r2SCAN+rVV10 predicts that the reaction Hf-O + NH3 → Hf-NH2 + H-O of one molecule with one Hf-O bond in HfO<sub>2</sub> in the amorphous state (site: one bond selected for low TS energy, length: 3.55 Å, attacked Hf neighbours: 6 O, leaving O neighbours: 3 Hf, angles to the bond at O: 85°, 95°, 126°) (remark: barely checked against measurements; a learned potential made the glass; other bonds change too; probably about 0.2 eV too low, to judge by coupled cluster on molecules; the search is unsure in glasses with a metal; the attacked bond doesn't fully break) has an activation barrier (from the molecule's lowest state beside the bond) of 0.34 eV.